* the gas-phase reaction V(SiMe3)Cl3 → VCl3 + SiMe3: PBE0-D3(BJ) V-Si distance to the leaving ligand in the reactant 2.497 Å, total Wiberg-Mayer bond order to the leaving ligand 0.78, relaxed force constant of the bond that breaks 110 N/m, Bader charge on the leaving ligand in the reactant 0.24 e, electronic dissociation energy to unrelaxed fragments 166 kJ/mol